Simulation summary

r²SCAN+SOC run on tetragonal Ca2Pt4AgGa3 [P-4m2, #115], Al incorporated on the Ga sublattice (5-fold site), 1 out of 12 finished: density of states within about 0.4 eV of the Fermi energy = 0.351 states/eV per atom
HSE06 run on tetragonal Zr4CuGa [I422, #97], neutral antisite Ga on the Zr sublattice, 24-atom simulation cell finished: density of states within about 0.4 eV of the Fermi energy = 0.712 states/eV per atom
r2SCAN run on Sr2RuGa6 [P-3], Cd substituting for Ga, 1 in 18 finished: density of states within about 0.4 eV of the Fermi energy = 0.426 states/eV per atom
PBEsol run on V3Mo5N8 [P-3m1], neutral Mo vacancy (site 2 of 3), 32-atom cell finished: density of states within about 0.4 eV of the Fermi energy = 0.447 states/eV per atom
r²SCAN+SOC run on TaAlB [C2/c], Cl substituting for B, 1 in 10 finished: density of states within about 0.4 eV of the Fermi energy = 0.300 states/eV per atom
HSE06 run on monoclinic InGa5N5As [Cm, #8], Zn incorporated on the Ga sublattice (site 2 of 5), 1 out of 15 finished: density of states within about 0.4 eV of the Fermi energy = 0.022 states/eV per atom
HISS run on A15 Cr3Ge, Cu incorporated on the Ge sublattice, 1 out of 8 finished: density of states within about 0.4 eV of the Fermi energy = 0.529 states/eV per atom
r2SCAN run on LaAu3 [P63/mmc] finished: density of states within about 0.4 eV of the Fermi energy = 0.358 states/eV per atom, G_VRH = 25.44 GPa, Young's modulus (Voigt–Reuss–Hill average) = 69.48 GPa, elastic stiffness c11 = 100.4 GPa, elastic stiffness c12 = 61.03 GPa, elastic stiffness c13 = 87.11 GPa
r2SCAN run on TiNbWAl [F-43m], neutral Ti-on-W antisite, 32-atom cell finished: density of states within about 0.4 eV of the Fermi energy = 0.626 states/eV per atom
HISS run on triclinic ZrTiV2Si8 [P1, #1] finished: density of states within about 0.4 eV of the Fermi energy = 0.306 states/eV per atom
PBEsol run on Pd13In3 [Amm2], neutral Pd vacancy (site 4 of 7), 32-atom cell finished: density of states within about 0.4 eV of the Fermi energy = 0.845 states/eV per atom
r²SCAN+rVV10 run on CsCl-type FeSi, Ni incorporated on the Fe sublattice, 1 out of 16 (remark: doubtful: the average over energy may be far from the value at the Fermi level itself, and can even change the other way) finished: density of states within about 0.4 eV of the Fermi energy = 0.368 states/eV per atom
r²SCAN-L run on tetragonal V3W3N4 [P4mm, #99], neutral W vacancy (site 3 of 3), 40-atom simulation cell finished: density of states within about 0.4 eV of the Fermi energy = 0.510 states/eV per atom
LDA run on monoclinic Ca2Sc2AlSe6 [C2/m, #12] finished: density of states within about 0.4 eV of the Fermi energy = 0.330 states/eV per atom, ΔE_mix vs. C2/m Ca2Sc3Se6 and C2/m Ca2Al3Se6 = 10.27 meV per atom
PBEsol run on rhombohedral Ir2CoAl4 [R-3m, #166], neutral Al self-interstitial, 28-atom simulation cell finished: density of states within about 0.4 eV of the Fermi energy = 0.441 states/eV per atom
r2SCAN run on YRuRh2C [Cmmm], Co substituting for Rh, 1 in 12 finished: density of states within about 0.4 eV of the Fermi energy = 0.453 states/eV per atom, electron spin polarization in an energy window around EF = -11.60 %, total spin magnetic moment of the cell = 3.781 Bohr magnetons, maximum local spin moment = 1.618 Bohr magnetons
LDA run on Ga3B15P16O2 [Cm], middle pair finished: density of states within about 0.4 eV of the Fermi energy = 0.023 states/eV per atom
HSE06 run on full-Heusler Co2FeAl, Ge incorporated on the Fe sublattice, 1 out of 8 finished: density of states within about 0.4 eV of the Fermi energy = 0.406 states/eV per atom, electron spin polarization in an energy window around EF = -32.30 %, total spin magnetic moment of the cell = 39.38 Bohr magnetons, maximum local spin moment = 3.223 Bohr magnetons
r²SCAN+SOC run on tetragonal MoRhPt [I4mm, #107] finished: density of states within about 0.4 eV of the Fermi energy = 0.736 states/eV per atom
r²SCAN+SOC run on cubic TiRhCu4 [F-43m, #216], Nb incorporated on the Ti sublattice, 1 out of 4 finished: density of states within about 0.4 eV of the Fermi energy = 0.562 states/eV per atom
rev-vdW-DF2+U run on tetragonal NbMoO4 [I-4m2, #119], neutral antisite Nb on the Mo sublattice, 30-atom simulation cell finished: density of states within about 0.4 eV of the Fermi energy = 0.176 states/eV per atom
HSE12s run on orthorhombic RuFeIr4 [Pmmm, #47] finished: density of states within about 0.4 eV of the Fermi energy = 0.647 states/eV per atom, electron spin polarization in an energy window around EF = -1.54 %, maximum local spin moment = 3.756 Bohr magnetons
r2SCAN run on B20 PtAl finished: density of states within about 0.4 eV of the Fermi energy = 0.227 states/eV per atom
HSE06 run on alpha-MoB2 [P6/mmm], Se substituting for B, 2.78% Se finished: density of states within about 0.4 eV of the Fermi energy = 0.334 states/eV per atom
LDA run on trigonal ZrPt2S2Se4 [P3m1, #156], As incorporated on the S sublattice (next to 3 Pt), As doping level: 12.5% finished: density of states within about 0.4 eV of the Fermi energy = 0.171 states/eV per atom
PBEsol run on orthorhombic LaPd [Pnma, #62], Zr incorporated on the La sublattice, Zr doping level: 12.5% finished: density of states within about 0.4 eV of the Fermi energy = 0.766 states/eV per atom
HSE06 run on cubic MgAg2Zn [Fm-3m, #225], Ga incorporated on the Mg sublattice, 1 out of 8 finished: density of states within about 0.4 eV of the Fermi energy = 0.234 states/eV per atom
r2SCAN run on tetragonal Fe6Co2Pd3Ni [P4mm, #99], Cu incorporated on the Co sublattice (site 2 of 2), Cu doping level: 12.5% finished: density of states within about 0.4 eV of the Fermi energy = 0.607 states/eV per atom, electron spin polarization in an energy window around EF = -58.27 %, total spin magnetic moment of the cell = 90.55 Bohr magnetons, maximum local spin moment = 3.155 Bohr magnetons
HSE06 run on Ti2Ag [I4/mmm], Cd substituting for Ti, 10% Cd finished: density of states within about 0.4 eV of the Fermi energy = 0.448 states/eV per atom
HSE12 run on Ta3Mo2 [I4/mmm], V substituting for Mo, 1 in 10 finished: density of states within about 0.4 eV of the Fermi energy = 0.667 states/eV per atom
PBEsol run on rhombohedral Mn4SiGe3 [R3, #146] finished: density of states within about 0.4 eV of the Fermi energy = 0.847 states/eV per atom, electron spin polarization in an energy window around EF = -17.28 %, maximum local spin moment = 1.102 Bohr magnetons, ΔE_mix vs. P213 MnSi and P213 MnGe = 17.98 meV per atom
r2SCAN run on tetragonal Fe2PtNiN [P4/mmm, #123], Cd incorporated on the Ni sublattice, 1 out of 6 finished: density of states within about 0.4 eV of the Fermi energy = 0.577 states/eV per atom, electron spin polarization in an energy window around EF = -64.06 %, total spin magnetic moment of the cell = 38.55 Bohr magnetons, maximum local spin moment = 2.917 Bohr magnetons